Calculated properties

a-SiB2N3H4 (mass density 1.727 g cm⁻³) / r2SCAN+rVV10 (remark: a learned potential made the glass) / harmonic cV at 500 K: 1.56 J/g·K / harmonic cV at 600 K: 1.74 J/g·K
a-ZnSiGeOx (Zn:Si:Ge = 57:30:13) / r2SCAN+rVV10 (remark: a learned potential made the glass) / harmonic cV at 100 K: 0.246 J/g·K / harmonic cV at 150 K: 0.352 J/g·K / harmonic cV at 200 K: 0.435 J/g·K / harmonic cV at 250 K: 0.500 J/g·K / harmonic cV at 300 K: 0.550 J/g·K / harmonic cV at 400 K: 0.621 J/g·K